Formula, System, Functional, Remark, Result
cyclo-C(CH₂CH₃)CH₂CH₂CH₂CH₂CH adsorbed on Ru(0001), -, detailed balance with unit sticking on optB88-vdW//rev-vdW-DF2, the same calculation in rev-vdW-DF2 missed its lab check on binding energies, "desorption rate constant at 200 °C, log10(k/s⁻¹) 2.3; desorption rate constant at 300 °C, log10(k/s⁻¹) 5.0; desorption rate constant at 400 °C, log10(k/s⁻¹) 6.9"
"hydroxylated monoclinic ZrO2(-111), with 4.5 bridging OH per nm²", "reaction Hf(NMe2)4 → Hf(NMe2)3* + NMe2* (Hf(NMe2)4 = tetrakis(dimethylamido)hafnium), 1.33 nm² cell, gas at 10 Pa", transition-state theory on optB88-vdW//r²SCAN+rVV10, "r2SCAN+rVV10 missed its lab check on sticking probabilities; includes a rearrangement of the surface; the product can fall back, so it assumes a further step that takes 1 s; with estimated vibrations", "log10(r_net / s⁻¹) per site at 150 °C, competing reactions neglected -3.3; log10(r_net / s⁻¹) per site at 250 °C, competing reactions neglected -2.6; log10(r_net / s⁻¹) per site at 350 °C, competing reactions neglected -2.6; log10(r_net / s⁻¹) per site at 450 °C, competing reactions neglected -5.0"
"(Be, Si)-codoped AlN in the rocksalt structure (12.5% and 12.5% of cation sites, respectively)", "fully relaxed, single Al₃₆Be₆Si₆N₄₈ SQS", GGA-PBEsol, not checked against measurements, a 4.000 angstrom
gas-phase dissociation TiCp(NH2)2 → Ti(NH2)2 + Cp, -, PBE0-D3(BJ)//ωB97X-D3(BJ), not checked against measurements, dissociation energy at 0 K 4.14 eV
"InGaZnO₄ (amorphous, quench rate = 3 K/ps)", "Zn atom (bonded to 4 O at 1.97 to 2.07 Å), defect-free quenched configuration #1", LAK on r²SCAN geometries, such values missed their lab check; a learned potential made the glass, nuclear quadrupole coupling constant C_Q of ⁶⁷Zn -16.0 MHz
first activated complex formed as H₃PO₄ breaks the Si–N bond of Si(OH)₃–NHSiF₃ (a cluster mimicking silicon nitride) in aqueous medium, "3 further explicit waters, etchant at 1 mol/L, associative path; at this point: Si-O forms", ωB97M-V/SMD//B3LYP-D4, -, Wiberg index of the scissile Si–N bond to the leaving group 0.71; charge of the central Si in Knizia's intrinsic atomic orbital scheme 1.87 e; q_IAO(leaving N) -1.22 e; Wiberg bond order of the Si–O bond being formed 0.24
the gas-phase ion-pair formation e⁻ + PdCp(NH2) → PdCp⁺ + NH2⁻ + e⁻, -, B2GP-PLYP-D3(BJ)//ωB97X-D3(BJ), not checked against measurements, thermochemical threshold at 0 K 8.56 eV
the reaction CH2OH* → CHOH* + H* on Al/Co-terminated CoAl(110), -, rev-vdW-DF2, -, length of the breaking C-H bond in the transition state 1.61 angstrom; magnitude of the TS imaginary frequency with the slab atoms held fixed 695 cm^-1; net Bader charge on the adsorbate in the activated complex -0.74 e; ZPE correction to the forward barrier -0.11 eV
bare Co(0001) slab, "surface Co atom (bonded to 9 Co, and to F and Mo of the adsorbate; level with the adsorbate-free surface's top heavy atom) beside reacted MoF6 (split into F5Mo (on Co) and F (on Co)), surface coverage 1.19 nm⁻²", r²SCAN on r²SCAN+rVV10 geometries, other products may be lower, net Bader charge of the cobalt atom in the ground state 0.08 e; q_Bader(Co) with the core hole (hole charge included) -0.04 e; spin magnetic moment localised on the cobalt site in the ground state (GS) 1.76 Bohr magnetons; spin moment on the cobalt atom in the core-hole final state 0.28 Bohr magnetons
(111) intrinsic stacking fault in a random fcc Al₀.₉₁₇Mg₀.₀₈₃ alloy, segregation not included, r²SCAN, this method missed its lab check, SFE 157 mJ/m²
diffusion of the Si self-interstitial along the (011) twin boundary in MnP-type NiSi, -, GGA-PBEsol, "not checked against measurements; the defect's lowest form includes an antisite, and might come apart", segregation energy referenced to the identical defect in bulk NiSi (negative values favor segregation) -0.49 eV
diamond (C), "substitutional Zn atom (Zn_C), each chemical potential set to the energy per atom of the pure element", r²SCAN with HSE06 band edges, not converged with the cell's size; not checked against measurements, energy of defect formation with the Fermi level at the gap centre 9.32 eV; lowest-formation-energy charge state at midgap -1 e